Calculated properties

Compound  Space group  Theory  Result
Ca3Zn2Ga4  C2/m, no. 12  DFT-r2SCAN  3d-projected local density of states at the Fermi level per eV per calcium atom 0.32; 3d-projected local density of states at the Fermi level per eV per zinc atom 0.010; 4s-projected local density of states at the Fermi level per eV per gallium atom 0.016; 4p-projected local density of states at the Fermi level per eV per gallium atom 0.40
YMnRuP2  I-4m2  DFT-r2SCAN  4d-projected local density of states at the Fermi level per eV per yttrium atom 0.44; 3d-projected local density of states at the Fermi level per eV per manganese atom 0.79; 4d-projected local density of states at the Fermi level per eV per ruthenium atom 0.79; 3p-projected local density of states at the Fermi level per eV per phosphorus atom 0.20
Sr3Mg2Ag7  R-3m, no. 166  DFT-r2SCAN  4d-projected local density of states at the Fermi level per eV per strontium atom 0.84; 4d-projected local density of states at the Fermi level per eV per silver atom 0.046
Ba12Sr3In  P4/mmm, no. 123  DFT-r2SCAN  5d-projected local density of states at the Fermi level per eV per barium atom 0.51; 4d-projected local density of states at the Fermi level per eV per strontium atom 0.28; 5s-projected local density of states at the Fermi level per eV per indium atom 0.015; 5p-projected local density of states at the Fermi level per eV per indium atom 0.64
Sr2Mg16Zn  R3m, no. 160  DFT-r2SCAN  4d-projected local density of states at the Fermi level per eV per strontium atom 1.12; 3d-projected local density of states at the Fermi level per eV per zinc atom 0.003
BaMnN3  Cmcm, no. 63  DFT-r2SCAN  5d-projected local density of states at the Fermi level per eV per barium atom 0.055; 3d-projected local density of states at the Fermi level per eV per manganese atom 0.40; 2p-projected local density of states at the Fermi level per eV per nitrogen atom 0.12
Cs3SrCr2Br9  P-3m1, no. 164  r2SCAN+U+rVV10  4d-projected local density of states at the Fermi level per eV per strontium atom 0.014; 3d-projected local density of states at the Fermi level per eV per chromium atom 0.39; 4p-projected local density of states at the Fermi level per eV per bromine atom 0.028
Ti2MnGa2  P4/mbm, no. 127  DFT-r2SCAN  3d-projected local density of states at the Fermi level per eV per titanium atom 1.27; 3d-projected local density of states at the Fermi level per eV per manganese atom 0.86; 4s-projected local density of states at the Fermi level per eV per gallium atom 0.018; 4p-projected local density of states at the Fermi level per eV per gallium atom 0.14
Mg3Ga4Ge2  P-62m, no. 189  DFT-r2SCAN  4s-projected local density of states at the Fermi level per eV per gallium atom 0.14; 4p-projected local density of states at the Fermi level per eV per gallium atom 0.24; 4s-projected local density of states at the Fermi level per eV per germanium atom 0.070; 4p-projected local density of states at the Fermi level per eV per germanium atom 0.35
Ca2MgIn2  C2/m, no. 12  DFT-r2SCAN  3d-projected local density of states at the Fermi level per eV per calcium atom 0.42; 5s-projected local density of states at the Fermi level per eV per indium atom 0.029; 5p-projected local density of states at the Fermi level per eV per indium atom 0.75
Li3MnNp3Se8  R-3m, no. 166  DFT-r2SCAN  3d-projected local density of states at the Fermi level per eV per manganese atom 0.49; 6d-projected local density of states at the Fermi level per eV per neptunium atom 0.10; 5f-projected local density of states at the Fermi level per eV per neptunium atom 0.91; 4p-projected local density of states at the Fermi level per eV per selenium atom 0.34
TiFe5Co6  Cmmm, no. 65  DFT-r2SCAN  3d-projected local density of states at the Fermi level per eV per titanium atom 0.89; 3d-projected local density of states at the Fermi level per eV per iron atom 0.37; 3d-projected local density of states at the Fermi level per eV per cobalt atom 0.16